Calculated properties

Task: estimate the RPBE//r2SCAN+rVV10 result for dicarbonyl(cyclopentadienyl)cobalt adsorbed on clean Mo(110) surface (1.12 nm² of surface per supercell) (remark: not checked against measurements; a structure isn't fully relaxed; the adsorbed molecule has a nearly broken bond).
Answer: adsorption energy for molecular (undissociated) adsorption, negative if favourable -1.86 eV

Task: estimate the HSE06-D3(BJ)//r2SCAN+rVV10 result for the reaction O-H* + Ru(tmm)(CO)3 → O-Ru(CO)3(tmm·H)* (Ru(tmm)(CO)3 = tricarbonyl(trimethylenemethane)ruthenium) on hydroxylated ($\bar{1}$11) surface of monoclinic HfO$_2$ with terminal and bridging OH coverages of 2.3 and 2.3 nm⁻², respectively (1.31 nm² of surface per supercell) (remark: r2SCAN+rVV10 missed its lab check on barriers; a lower path may exist; the reference surface relaxed to a lower form; the surface rearranged as it relaxed).
Answer: TS energy relative to separated reactants 0.43 eV